Simulation summary

Crystal; Symmetry; System; Theory; Density of states within about 0.4 eV of the Fermi level [states/eV per atom]
MgRh6SiAs3; P-6m2; -; DFT (r2SCAN); 0.430
InPdPtY; F-43m, No. 216; Zn-on-Pt substitution, sublattice concentration 1/8; DFT (PBEsol); 0.474
Ni6In2SnSb; Pmm2; neutral In vacancy (site 1 of 2), 30-atom cell; DFT (LDA); 0.707
Ti7CN6; C2/m; neutral Ti vacancy (site 4 of 4), 42-atom cell; optB86b-vdW; 0.347